Simulation summary

crystal, symmetry, system, functional, remark, result, measured
Ga3AlN2Sb2, Cmm2, -, DFT (PBEsol), -, mass density 5.724 g/cm^3; average nearest-neighbor distance 2.133 angstrom; a-axis lattice constant 6.443 angstrom; b-axis length 7.980 angstrom; lattice constant c 5.728 angstrom; average Sb-site bond length (4 nearest neighbors) 2.712 angstrom, -
Ge2 Si2 Ta1 Ti3, Pmmm, -, PET-OMAD-S (machine-learned potential), -, bulk elastic modulus 139 GPa, -
K1 O3 Ta1, R-3, -, RPBE, -, me* 3.06 m0, "K1 O3 Ta1 (phase not stated): electron mass 0.8 m_e (n-type, slightly oxygen-deficient, from transport, transport measurements)"
N2 Nb1 Zr1, P-6m2, +1.5% strain applied along the [11-20] axis, DFT (PBE), -, theoretical band-gap energy 0.00 eV, -
Ga1 Te2 Tl1, P4/mmm, -, MACE-MPA-0 (machine-learned potential), -, Voigt–Reuss–Hill shear modulus 5.62 GPa; E_VRH 15.89 GPa; largest normal-mode wavenumber at the simulation cell's Brillouin-zone center 81.95 cm^-1, -
S1 Se1 Zr1, Cm, -, rVV10, -, bulk elastic modulus 36 GPa, -
Ga8 S3 Se3 Te2, Cm, -, PBEsol+D3(BJ), -, me* 0.16 m0, -
Ge1 Mo1 Si7 W3, I4mm, -, r2SCAN meta-GGA, doubtful: it includes the strain energy of another functional's geometry, E_f -0.28 eV per atom, -
Sc2InN3, P-3m1, -, HSE06 hybrid DFT, -, theoretical band-gap energy 2.11 eV, -
SnCdSeTe, R3m, on the lattice of SnGeSeTe, DFT-LDA, -, average DOS within approximately ±0.2 eV of the Fermi level 0.234 states/eV per atom; average band velocity magnitude at EF 6.181 10⁵ m/s, -
Hf2 N6 V1 Zr3, C2, -, r2SCAN meta-GGA, -, E_f -1.77 eV per atom, -
O8 Sn1 W3, R-3, -, TPSS, -, average DOS within approximately ±0.4 eV of the Fermi level 0.460 states/eV per atom, -
ordered Sn0.5Si0.5O2, I-4m2, -, rigid-ion Morse (force field), -, softest optical mode frequency at q = 0 (negative if unstable) 43.37 cm^-1, -
Hf3 S4 Se2, -, "two-dimensional structure, uniaxial strain εyy = +1%, y in-plane and ⊥ shortest lattice vector", PBE0@PBE, -, theoretical band-gap energy 2.47 eV, -
AuCu3-type ScIn3, -, (111) plane strained biaxially by -0.5%, DFT (PBE), doubtful, average DOS within approximately ±0.2 eV of the Fermi level 0.520 states/eV per atom; average band velocity magnitude at EF 5.699 10⁵ m/s, -
Hf1 Ir1 Si4 Ti2, Pm, (001) plane strained biaxially by +3%, MACE-MPA-0 (machine-learned potential), -, energy difference ΔE with respect to the unstrained lattice 13.98 meV/atom; mean in-plane stress (negative in compression) 4.752 GPa, -